{"compound": "a regular Si-O bond near the interface of orthorhombic Hf0.5Zr0.5O2(100) on amorphous SiO2", "system": "0.6 Å into the amorphous SiO2 from interface 1, total charge 0, reaction: Si-O + HCl → Si-Cl + H-O", "method": "r²SCAN+rVV10", "remark": "one path at one site in one model; not checked against measurements", "initial-state energy on the reaction path, measured from the bare neutral site and isolated HCl [eV]": -0.53, "relative energy of the transition state (zero: separated neutral site and HCl gas molecule) [eV]": 2.43, "final-state energy, E_FS, with the bare neutral site and HCl in the gas phase as the energy zero [eV]": 0.43}
{"compound": "unbroken Si-O bond near the HfO₂/SiO₂/Si₀.₇₅Ge₀.₂₅(001) interface (Si₀.₇₅Ge₀.₂₅ strained to Si)", "system": "0.5 Å into the amorphous SiO2 from interface 1, the upper (001) face of Si0.75Ge0.25 against SiO2, total charge 0, reaction: Si-O + HCl → Si-Cl + H-O", "method": "r²SCAN", "remark": "one path at one site in one model; not checked against measurements", "initial-state energy on the reaction path, measured from the bare neutral site and isolated HCl [eV]": 0.55, "relative energy of the transition state (zero: separated neutral site and HCl gas molecule) [eV]": 1.26, "final-state energy, E_FS, with the bare neutral site and HCl in the gas phase as the energy zero [eV]": 0.60}
{"compound": "an O vacancy near the interface of SiO2 on Si0.75Ge0.25(001) strained to Si", "system": "2.0 Å into the amorphous SiO2 from interface 1, total charge 0, reaction: Si-Si + HCl → Si-Cl + H-Si", "method": "r²SCAN+rVV10", "remark": "one path at one site in one model; may include a change elsewhere in the stack; not checked against measurements", "initial-state energy on the reaction path, measured from the bare neutral site and isolated HCl [eV]": 0.41, "relative energy of the transition state (zero: separated neutral site and HCl gas molecule) [eV]": 1.34, "final-state energy, E_FS, with the bare neutral site and HCl in the gas phase as the energy zero [eV]": -0.87}